Formula	Case	Theory	C-H distance (bond that the reaction breaks) [Å]	C-H Mayer bond order (bond that the reaction breaks)	H-H distance (bond that the reaction forms) [Å]	H-H Mayer bond order (bond that the reaction forms)
the reactant complex of the gas-phase abstraction Pt(CH3)3Cp + H → Pt(CH2)(CH3)2Cp + H2	doublet	ωB97X-D3(BJ)	1.10	0.96	3.09	0.00